DFT results

MnCo3Ni12 [P4/mmm] by GGA-PBEsol -> V/N 10.5 Å^3/atom
Ag$_{3}$In$_{2}$ [Fddd] by r²SCAN -> V/N 20.1 Å^3/atom
β-cristobalite silicon(IV) oxide [I$\bar{4}$2d], (100) plane strained biaxially by +2.4%, remaining dimensions unchanged by LDA (remark: doubtful) -> hole conductivity effective mass (directional harmonic mean) 7.418 m₀
Ga$_{8}$P$_{4}$As$_{3}$Sb [P3m1] by MS0 -> optical absorption threshold at 10 per micron 2.525 eV, spectral reflectance at 589 nm 33.63 %, index of refraction at 589 nm 3.749, 589 nm extinction coefficient 0.203, index of refraction at 193 nm 1.407, 193 nm extinction coefficient 2.809
Pt$_{3}$NiS$_{8}$ [R$\bar{3}$m], (10$\bar{1}$0) plane strained biaxially by +2.4%, remaining dimensions unchanged by rev-vdW-DF2 -> total energy per atom referenced to zero strain 6.879 meV atom⁻¹, mean in-plane stress (negative in compression) 2.438 GPa
CaAuAs [I41md] by PET-OMAD-S (machine-learned potential) -> formation energy per atom -0.82 eV per atom
NbPt [P2/m] by r²SCAN -> ⟨d$_{NN}$⟩ (Pt site, 12-fold coordination) 2.840 angstrom
Ca$_{2}$HfTiO$_{6}$ [P4/mbm] by MACE-MPA-0+D3(BJ) (machine-learned potential) -> frequency of the highest optical mode at Γ in the computed cell 852.3 cm-1, configurational energy (I4/m ordering taken as zero) 4.903 meV atom⁻¹
U$_{2}$Hf [P6/mmm] by MS1 -> V/N 19.2 Å^3/atom
NbTaCr$_{2}$C$_{4}$ [R$\bar{3}$m] by PET-OMat-S (machine-learned potential) -> lowest zone-center optical phonon frequency (negative if imaginary) 43.79 cm-1
KUCuS$_{3}$ [Cmcm], uniaxial [001] strain of +1% by GGA-PBEsol -> largest Cu–ligand distance in the first coordination shell 2.338 angstrom, strain averaged over the two transverse directions -0.216 %
TaMoCo$_{5}$Pt [P1] by r²SCAN (remark: doubtful) -> V/N 12.4 Å^3/atom
Ta$_{5}$Nb$_{3}$Mn$_{4}$In$_{4}$ [I4mm], external pressure of 2.5 GPa by r²SCAN -> volumetric change -1.462 %
Rb2LiCdF6 [Fm-3m] by OFR2 -> near-Fermi-level density of states (DOS, window half-width ≈ 0.2 eV) 0.740 states/eV per atom
MgCd$_{2}$Zn$_{3}$S$_{6}$ [P3m1] by GGA-PBEsol -> hole conductivity effective mass (directional harmonic mean) 0.524 m₀
D03 Cu$_{3}$Al, (110) plane strained biaxially by +1.5%, remaining dimensions unchanged by SCAN+rVV10 -> calculated band-gap energy 0.00 eV
In4PbGe3Te4 [Pm], +2.25% biaxial strain in the (001) plane, other dimensions held by r2SCAN+rVV10 -> total energy per atom referenced to zero strain 8.285 meV atom⁻¹, mean in-plane stress (negative in compression) 1.754 GPa
Ag3Sn [P63/mmc], -1.6% biaxial strain in the (10-10) plane by r²SCAN -> total energy per atom referenced to zero strain 3.332 meV atom⁻¹, mean in-plane stress (negative in compression) -1.891 GPa
Al$_{2}$SeSCl$_{2}$ [Pm], uniaxial [010] strain of -2.4% by HSE06+D3 -> calculated band-gap energy 4.60 eV
Bi$_{2}$SbS [R$\bar{3}$m] by HSE -> calculated band-gap energy 0.00 eV
TlInCuCl2Br2 [I4mm] by SG4 (remark: doubtful: it includes the strain energy of another functional's geometry) -> configurational energy (Cmcm ordering taken as zero) -0.634 meV atom⁻¹
GaAl4As4Sb [Imm2] by HSE -> formation energy per atom -0.53 eV per atom
La2Pd4As3Sb [P-4m2] by HSE12s -> near-Fermi-level density of states (DOS, window half-width ≈ 0.2 eV) 0.352 states/eV per atom
CsCl-type VRu, initial space group P4/mmm by r²SCAN -> incompressibility 273 GPa